Calculated properties

RbK2TlI4 (P2/m) / r2SCAN / lowest optical phonon frequency at Γ (imaginary shown as negative) 24.20 cm-1 / relative permittivity ε<sub>r</sub> (electronic contribution, averaged over directions) 3.158 / long-wavelength refractive index n<sub>∞</sub> averaged over polarisation directions 1.777